First-principles data

Q: What does AMSET in r2SCAN with spin-orbit coupling give for intermetallic CsScPb (P4/nmm) (temperature: 300, carriers: electrons, doping: 19)?
A: The n-type Seebeck coefficient S (10¹⁹ cm⁻³, 300 K, AMSET) is -466 μV K⁻¹.

Q: What does AMSET in r2SCAN with spin-orbit coupling give for KTaO3 (Pm-3m) (temperature: 300, carriers: electrons, doping: 19)?
A: The n-type Seebeck coefficient S (10¹⁹ cm⁻³, 300 K, AMSET) is -207 μV K⁻¹.

Q: What does AMSET in r2SCAN with spin-orbit coupling give for magnesium zinc telluride (MgZnTe₂) (I-42d) (temperature: 300, carriers: electrons, doping: 19)?
A: The n-type Seebeck coefficient S (10¹⁹ cm⁻³, 300 K, AMSET) is -111 μV K⁻¹.

Q: What does AMSET (r2SCAN's bands fitted to HSE06's, with spin-orbit coupling) give for Ba2MgCdTe4 (Pmc21) (temperature: 300, bands: hse06, carriers: electrons, doping: 19)?
A: The n-type Seebeck coefficient S (10¹⁹ cm⁻³, 300 K, AMSET) is -168 μV K⁻¹.